r²SCAN+rVV10 shifted to the HSE06 gap gives C25H32F6NO2PRu (P1) a static refractive index n(0) of 1.73, a high-frequency dielectric constant of 2.99, a n at 589 nm of 1.77, a long-wavelength birefringence of 0.073, an optical anisotropy Δn (589 nm) of 0.090 and a ν_d of 25.
r²SCAN+rVV10 gives BiBr6RbTl2 (R3) an effective mass of holes in the a–b plane of 2.9 m₀ and a hole effective mass along the c axis of 30 m₀.
r²SCAN predicts that AlCr2Se4 (Fd-3m) has a DOS at the Fermi level of 0.35 per eV per atom.
r²SCAN gives AlPdSi2Sr (I-4m2) an interband imaginary permittivity ε″ at 3 eV of 17 and an interband imaginary permittivity ε″ at 5 eV of 7.9.
r²SCAN gives CaLaPd10 (Pmmm) a rigidity modulus of 49.9 GPa, a Young modulus of 133 GPa, a Poisson's ratio (μ) of 0.33, a density ρ of 9.47 g cm⁻³, a bulk modulus B of 133 GPa and a Ranganathan–Ostoja-Starzewski anisotropy index of 0.07.
r²SCAN+rVV10 predicts that Bi3PdSr (Pmn21) has a perceptual lightness L* of 78, a CIELAB a* (+ red, − green) of 1, a b* value of 1 and a colour coordinate C* (CIELAB) of 1.
r²SCAN gives Li2RhSi2 (R-3m) a Re ε_r at 633 nm wavelength of 5.0 and an imaginary part of the relative permittivity at 633 nm of 13.
r²SCAN+U gives Tl2BaNp3O12 (C2/m) an energy above the ground-state hull of 102 meV/atom and a density ρ of 7.51 g cm⁻³.
r²SCAN+rVV10 gives P4S6 (P21/m) a Pugh ratio (K/G) of 1.71, a speed of longitudinal sound waves of 3.14 km/s, a v_t of 1.80 km/s, an average acoustic velocity of 2.00 km/s, a Debye temperature of 208 K and a minimum phonon thermal conductivity of 0.46 W/(m·K).
HSE06 predicts that Bi2FeGaO6 (P21/c) has a calculated energy band gap of 2.93 eV.
r²SCAN gives Cu3Co3Te8 (R-3m) a copper 3d occupation number per atom of 9.7, a DOS-weighted average of E − E_F over occupied Cu 3d states of -3.18 eV, a cobalt 3d occupation number per atom of 8.0, a DOS-weighted average of E − E_F over occupied Co 3d states of -1.82 eV, a tellurium 5s occupation number per atom of 1.8 and a DOS-weighted average of E − E_F over occupied Te 5s states of -11.76 eV.
r²SCAN+rVV10 predicts that C10H12N2O10Zn2 (P21/c) has a nitrogen 2p occupation number per atom of 3.6, a N 2p-band center vs. VBM (occupied states) of -4.69 eV, a hydrogen 1s occupation number per atom of 0.6, a H 1s-band center vs. VBM (occupied states) of -5.84 eV, a zinc 3d occupation number per atom of 10 and a Zn 3d-band center vs. VBM (occupied states) of -3.91 eV.
r²SCAN gives As2PPt4Sr2 (I-4m2) a volume-normalized absorption cross section of a small nanosphere in water (400–700 nm) of 18 μm²/μm³ and a volume-normalized absorption cross section of a small nanosphere in water (700–1350 nm) of 6.8 μm²/μm³.
r²SCAN gives NiPdPtSc (Pmmm) a nearest-neighbour bond length d(Ni–Pt) of 2.73 Å and a nearest-neighbour bond length d(Sc–Pd) of 2.73 Å.
r²SCAN predicts that Nb3Ta3Ti (P21/m) has a reflectance at a wavelength of 450 nm of 49 %, a reflectance at a wavelength of 550 nm of 46 %, a reflectance at a wavelength of 633 nm of 52 % and a reflectance at a wavelength of 650 nm of 57 %.
r²SCAN+rVV10 predicts that HoLaPdTe3 (P21/m) has a perceptual lightness L* of 70, a CIELAB a* (+ red, − green) of -1, a b* value of 1 and a colour coordinate C* (CIELAB) of 2.
r²SCAN gives Ni2Pt5V (Pbam) a nearest-neighbour bond length d(V–Pt) of 2.59 Å and a nearest-neighbour bond length d(Ni–Pt) of 2.61 Å.
r²SCAN+rVV10 gives C17H17BrN2 (P-1) a cell volume per atom of 9.1 Å^3/atom.
r²SCAN gives As3Au4Ba (P4/mmm) a reflection dip wavelength λ_dip of 700 nm and a reflectance at the local minimum of the reflection spectrum of 50 %.
r²SCAN + spin-orbit coupling gives ORaSZn (Cmcm) a r2SCAN E_g w/ SOC of 2.61 eV.
r²SCAN gives Y3Ru4Si12 (Cmce) an elastic constant C11 of 314 GPa, an elastic constant C12 of 87.5 GPa, an elastic constant C13 of 87.2 GPa, an elastic constant C22 of 307 GPa, an elastic constant C23 of 64.1 GPa and an elastic constant C33 of 308 GPa.
r²SCAN+rVV10 predicts that Ba3Ga2Te6 (C2/c) has a cell volume per atom of 36.6 Å^3/atom.
HSE06 gives cubic double perovskite MgO6Sr2Te a calculated E_g^dir of 4.49 eV, a calculated band-gap energy (incl. SOC) of 4.49 eV and a calculated smallest direct gap including spin–orbit coupling (SOC) of 4.49 eV.
r²SCAN+rVV10 gives AgNaSe4Te2 (I-42m) a calculated energy band gap of 0.00 eV.
r²SCAN+U+rVV10 gives Br2Cl2Mo (C2/m) a Cl quadrupolar coupling constant C_Q (absolute value) of 20.9 MHz and a highest nuclear quadrupole resonance frequency of chlorine of 11.4 MHz.
r²SCAN+U predicts that Cs2MnSiO4 (Cmc21) has an antiferromagnetic ordering temperature of 4.3 K, a mean-field ordering temperature of 6.6 K, a paramagnetic Curie temperature θ_p of -8.5 K, a magnon energy bandwidth of 0.79 meV, a largest spin-wave velocity of 0.49 km/s and a lowest spin-wave speed c_min of 0.20 km/s.
r²SCAN gives CaPd6Sb4 (P-6m2) a nearest-neighbour bond length d(Pd–Sb) of 2.61 Å and a nearest-neighbour bond length d(Ca–Sb) of 3.25 Å.
HSE06 predicts that BiPdSb (F-43m) has a calculated energy band gap of 0.00 eV.
r²SCAN+rVV10 gives Ca4SbNSe (Cmcm) a N quadrupolar coupling constant C_Q (absolute value) of 0.907 MHz, a highest nuclear quadrupole resonance frequency of nitrogen of 0.680 MHz, an electric field gradient V_zz at Se of -3.31 ×10²¹ V/m² and an asymmetry parameter of the electric field gradient at Se of 0.33.
r²SCAN gives CrCo2Ni9 (P4/mmm) a Cr local moment of 2.66 Bohr magnetons and a Co local moment of 2.07 Bohr magnetons.
r²SCAN+U predicts that Cr2CuO8W (Cmmm) has a Cu local moment of -0.90 Bohr magnetons, a Cr local moment of 2.00 Bohr magnetons and a W local moment of 0.08 Bohr magnetons.
r²SCAN predicts that Au4InZn2 (Cmcm) has a volume-normalized absorption cross section of a small nanosphere in water (400–700 nm) of 13 μm²/μm³ and a volume-normalized absorption cross section of a small nanosphere in water (700–1350 nm) of 2.5 μm²/μm³.